Calculated properties

formula  space group  system  functional  result
Mg$_{4}$Se$_{5}$Zn  R-3m, No. 166  -  AM05  conduction-band effective mass 0.28 mₑ
BiSSbTe$_{2}$  C2/m, No. 12  -  r²SCAN+D3(BJ)  volume per atom 31.2 Å³ per atom
Fe2CoNiPd4P4  I-42m  +6.75% shear strain between [100] and [001]  PBEsol  calculated band gap E$_{g}$ 0.00 eV
Br$_{2}$IK  P6$_{3}$/mmc, No. 194  -  LDA  formation energy per atom -1.21 eV/atom
HSbS2  C2/m  +2.4% biaxial strain in the (010) plane  BEEF-vdW  strain energy 1.562 meV/atom; average of the two in-plane principal stresses (tension taken as positive) 0.491 GPa
Pb$_{2}$SeSn$_{3}$Te$_{4}$  C2/m, No. 12  -  PET-OMat-S (machine-learned potential)  formation energy per atom -0.37 eV/atom
Cd$_{2}$Hg$_{2}$S$_{5}$Sn  Imm2, No. 44  -  LDA  calculated band gap E$_{g}$ 0.15 eV
AlY  Pm-3m, No. 221  -  PET-OMAD-S (machine-learned potential)  isotropic shear modulus μ (Hill approximation) 36.26 GPa; VRH Young's modulus 90.68 GPa; single-crystal elastic constant C11 80.51 GPa; single-crystal elastic constant C12 50.60 GPa; single-crystal elastic constant C44 64.63 GPa; Voigt-Reuss-Hill Poisson ratio ν$_{VRH}$ 0.251